First-principles data

Ta₅Ni in P4/mmm, no. 123 was studied in DFT (r2SCAN), where its a-axis length equals 3.259 Å, its c lattice constant equals 9.503 Å, its mass per unit volume equals 15.85 g/cc, its average distance from each atom to its closest neighbor equals 2.778 Å and its smallest separation between any nickel atom and another atom equals 2.725 Å.

Within r2SCAN0, BeNa2GeO4 in I-4 is found to have a theoretical min. direct gap of 7.087 eV.

Sc₃TiSn₂N₂ in P3m1, no. 156 (ε_biax = +1.6% in the (0001) plane) was studied in PBEsol+DMFT, where its largest lasting magnetic moment of any d shell in the paramagnetic regime equals 0.167 μ_B, its largest instantaneous d-shell magnetic moment equals 1.576 μ_B and its m*/m_band equals 1.106.

CdZn₂Te₃ in P3m1, no. 156 was studied in Stillinger-Weber (force field), where its V/N equals 30.1 Å³/atom.

Within DFT (LDA), C12H18As2O5 in P1 (at 1.5 GPa) is found to have a theoretical min. direct gap of 1.371 eV.

CdGa3 in Cmmm was studied in AM05, where its near-Fermi-level density of states (DOS, window half-width ≈ 0.2 eV) equals 0.340 states/eV per atom and its mean magnitude of the group velocity on the Fermi surface equals 12.16 10⁵ m/s.

Cd₂InSbO₆ in R3, no. 146 (+2.25% uniaxial strain parallel to [0001]) was studied in MACE-MPA-0 (machine-learned potential), where its V/N equals 13.2 Å³/atom.

Within DFT (LDA), PdPt3In4 in Im-3m (+1.5% uniaxial strain along [110]) is found to have a near-Fermi-level density of states (DOS, window half-width ≈ 0.2 eV) of 0.373 states/eV per atom.

Within PET-OMAD-S (machine-learned potential), Mg₄SiGeO₈ in F4̄3m, no. 216 (ε_biax = +1.5% in the (001) plane) is found to have a strain-induced change in total energy of 4.092 meV per atom and an average in-plane stress (tensile positive) of 4.388 GPa.

Y₄Hf₃ in I4/mmm, no. 139 (ε_biax = +1% in the (001) plane) was studied in hybrid DFT (HSE06), where its V/N equals 28.8 Å³/atom.

Within DFT (LDA), PbZnTe₂ in R3m, no. 160 (ε_biax = +2% in the (0001) plane) is found to have a V/N of 33.2 Å³/atom.

HfGeO₄ in I4̄m2, no. 119 was studied in AM05, where its wavenumber of the lowest-lying optical phonon at the Brillouin zone centre (negative if imaginary) equals 145.9 cm⁻¹.

Cr₈Ir in I4/mmm, no. 139 (+3% uniaxial strain parallel to [001]) was studied in DFT (PBEsol), where its near-Fermi-level density of states (DOS, window half-width ≈ 0.2 eV) equals 1.076 states/eV per atom, its strain-induced change in total energy equals 12.25 meV per atom and its tension-positive uniaxial stress equals 10.78 GPa.

Pb₂Sn₄Zn₂SeS₇ in P1, no. 1 was studied in M06-HF, where its theoretical band-gap energy equals 5.94 eV.

Ti3Co3NiPtAl2 in Cm (-1.2% uniaxial strain along [010]) was studied in DFT (r2SCAN), where its V/N equals 13.3 Å³/atom.

Ni6CuAu in P2/m was studied in LAK, where its net spin moment equals 0.53 μ_B/atom.

Sr₃Zr₂O₇ in I4/mmm, no. 139 was studied in WC, where its theoretical min. direct gap equals 3.341 eV.

FeCoPt5 in R3m was studied in DFT (r2SCAN), where its near-Fermi-level density of states (DOS, window half-width ≈ 0.2 eV) equals 0.825 states/eV per atom, its spin polarization P close to the Fermi level equals -35.12 % and its maximum site-projected spin moment equals 3.242 μ_B.

Within GW (G0W0 from PBEsol), PbCd2HgSe4 in Ama2 is found to have a theoretical band-gap energy of 1.24 eV.

Within DFT (PBEsol), UFeS₃ in Cmcm, no. 63 (+1.6% uniaxial strain parallel to [001]) is found to have a net spin moment of 0.40 μ_B/atom.

Within r2SCAN+rVV10, In₂O₃ in Cmc2₁, no. 36 (ε_biax = +1.5% in the (001) plane) (remark: doubtful) is found to have a directionally averaged hole effective mass (harmonic mean) of 2.097 mₑ.

Within rVV10, Mo₂Se₃Te in P1̄, no. 2 (P1̄ ordering, 46% unlike pairs) is found to have a bulk elastic modulus of 46 GPa.

Within DFT (PBEsol), GeSiO₄ in P4̄2₁m, no. 113 (ε_biax = +1.6% in the (100) plane) is found to have a c lattice constant of 5.670 Å, a mass per unit volume of 5.205 g/cc, an average distance from each atom to its closest neighbor of 1.811 Å, a shortest center-to-vertex distance in the O coordination polyhedron of 1.793 Å, a d_max from O to its first coordination shell of 1.898 Å and a (100) out-of-plane strain of -1.558 %.

Within optB88-vdW, KIrSe₂ in R3̄m, no. 166 is found to have a ΔEf of -0.65 eV per atom.